compound  system  functional  remark  initial-state Zn 1s binding energy relative to the average for zinc in the defect-free film [eV]  Zn 1s BE shift (initial state only, same atom, defective minus pristine) [eV]
a-InGaZnO4 (cooling rate 270 K/ps)  Zn atom (bonded to 4 O; 3.95 Å from the defect) at an O vacancy holding one H (charge -1; as H on metal; the missing O was bonded to 2 In and 2 Ga; nearest metals Ga at 2.1 Å, In at 2.4 Å, Ga at 2.4 Å, In at 2.8 Å and In at 3.2 Å)  r2SCAN  not checked against measurements; a learned potential made the glass; it may ionize in a larger cell; metals trap two of the electrons, and in HSE06 such forms are almost never as stable as charge +1; includes a lasting rearrangement of the glass; without the cell's charged background, about 0.2 eV higher per unit of positive charge; with the core hole its sign may differ  0.27  -0.33